A neutral S vacancy in NiCo2S4 in Fd-3m (28-atom cell, from the pure elements) was studied in SevenNet-l3i5 (machine-learned potential), where its formation energy equals 1.8 eV.

Within DFT-r2SCAN, a neutral silicon antisite on the ruthenium site (site 1 of 3) in Ru3Si2Ta2 in #160 (28-atom cell) is found to have a mean outward shift of the defect site's first shell of neighbours of -0.011 Å and a largest shift of a host atom of 0.196 Å.